Simulation summary

formula, symmetry, theory, result
Zr₄PbC₂Se, P6̄m2, HSE06, calculated band gap 0.0 eV
TaNb2C, Cmmm, r2SCAN, DOS within ~0.2 eV of EF 0.490 states/eV per atom; average electron speed at the Fermi level 4.208 10⁵ m/s